Calculated properties

With DFT-LDA, we obtain for a (100) slab of AlCu [C2/m] (film 4.3 angstroms in thickness) a work function of 4.64 eV.
Calculations on a sheet of TiSnSe4 [P2/m] (2 layers) with r2SCAN meta-GGA yield a work function of 5.98 eV.
Calculations on the (110) surface of WGeSi [I4mm] (9.3 Å film) with DFT (PBE) yield a work function of 4.37 eV.
Calculations on a (11-20) slab of CHfMoN [P3m1] (film 6.0 angstroms in thickness) with r2SCAN meta-GGA yield a work function of 4.01 eV.
With BLYP, we obtain for a (010) slab of Cu2NiPt [Cm] (film 4.0 angstroms in thickness) a work function of 4.16 eV.
Calculations on a (100) slab of FeGePtSi [P2_1] (film 14.2 angstroms in thickness) with DFT (PBEsol) (remark: doubtful) yield a work function of 4.71 eV.
With r2SCAN meta-GGA, we obtain for the (110) surface of beta-SrSi2 [I41/amd] (7.8 Å film) a work function of 3.33 eV.
Calculations on a (001) slab of B20 GeRu (film 12.2 angstroms in thickness) with rev-vdW-DF2 yield a work function of 4.85 eV.
With DFT (PBEsol), we obtain for a (001) slab of TiW2 [Fmmm] (film 6.7 angstroms in thickness) a work function of 5.14 eV.
Calculations on a (001) slab of Al4Ni3 [C2/m] (film 4.5 angstroms in thickness) with DFT-LDA yield a work function of 4.50 eV.
With DFT-LDA, we obtain for a (110) slab of Si4TiW [F222] (film 4.0 angstroms in thickness) a work function of 4.47 eV.
With DFT (PBE), we obtain for the (11-20) surface of TiWC [P3m1] (7.5 Å film) a work function of 3.61 eV.
With r2SCAN meta-GGA, we obtain for a (111) slab of gold (Au) [Fm-3m] (film 4.7 angstroms in thickness) a work function of 5.45 eV. When it is measured, the work function is 5.31 eV (fcc, (111) face).
Calculations on a (110) slab of AuCd-type IrMo (film 10.6 angstroms in thickness) with DFT (PBEsol) yield a work function of 4.64 eV.
With r2SCAN meta-GGA, we obtain for a (001) slab of B20 cobalt monosilicide (film 8.8 angstroms in thickness) a work function of 4.55 eV. In experiments on CoSi (P213), the work function is 4.87 eV (polycrystal).
With DFT (PBEsol), we obtain for a (101) slab of CuTh2 [I4/mcm] (film 8.9 angstroms in thickness) a work function of 3.28 eV.
Calculations on the (10-10) surface of Ti2CN [R-3m] (5.2 Å film) with DFT (PBE) yield a work function of 3.96 eV.
With DFT (PBE), we obtain for a (11-20) slab of CoCu [P-6m2] (film 6.1 angstroms in thickness) a work function of 3.89 eV.
Calculations on a (110) film of LiAg (about 11 Å thick, with Y for the outermost Li) with r2SCAN meta-GGA yield a work function of 3.01 eV.
With DFT (PBEsol), we obtain for a (100) slab of B2ScTa [Pmn2_1] (film 9.4 angstroms in thickness) a work function of 3.66 eV.
Calculations on a (010) slab of CoGe3Pd2Ti3 [Amm2] (film 5.7 angstroms in thickness) with r2SCAN meta-GGA yield a work function of 3.88 eV.
Calculations on a sheet of HfTaPtSe6 with DFT (PBE) (remark: doubtful) yield a work function of 4.70 eV.
With DFT (PBE), we obtain for a (11-20) slab of WC-type niobium(III) nitride [P-6m2] (film 7.3 angstroms in thickness) a work function of 4.01 eV. Experimentally, NbN (phase not stated) has a work function of 3.92 eV.
With r2SCAN+rVV10, we obtain for a (001) slab of MnP-type nickel monosilicide (film 5.6 angstroms in thickness) a work function of 4.47 eV. In the lab, NiSi (Pnma) shows a work function of 4.82 eV.